Computed values

## AuSbCl₆ (P1̄, #2)
r²SCAN+rVV10 results
effective hole mass 7° away from the [11̄0] direction: 0.73 m0
effective hole mass 14° away from the [111̄] direction: 3.9 m0
hole mass 7° off the c-axis: 7.2 m0